DFT results

RhCu4Al5 (C2/m, #12) by r2SCAN => average distance from the Rh site to its 10 nearest neighbors 2.560 Å
Mg2Rh2Ga3 (C2/m, #12) by r2SCAN => average distance from the Rh site to its 10 nearest neighbors 2.683 Å